compound & case & method & minimum Cu-Ir distance [angstrom] & net Bader charge of the Cu solute atom [e] & extra boundary-normal displacement of the grains compared with the clean boundary (positive = expansion) [angstrom] \\
\hline
Cu-doped Σ5 (210)[001] symmetric tilt grain boundary in fcc Ir & substituting for Ir, 3.03 solute atoms per nm² & r²SCAN & 2.59 & 0.38 & -0.06 \\